First-principles data

Q: What does r²SCAN give for the (110) PdTiZn2 surface [F-43m, no. 216] (6.5 Å film)?
A: The D(E) averaged from about 0.2 eV below to about 0.2 eV above EF is 0.807 states/eV per atom.

Task: estimate the HSE06+D3 result for HfPtS3Se [Pm, no. 6].
Answer: computed Eg^dir 1.810 eV and hole effective mass (harmonic mean over directions) 0.863 m_0

Task: estimate the vdW-DF3-opt2 result for a sheet of Ge2SnF8 [C2/m] (3 layers).
Answer: IP 7.30 eV

Task: estimate the PBEsol result for the point defect Te_Zn in O4WZn [P2/c, no. 13] (1 in 4).
Answer: substitution energy 4.42 eV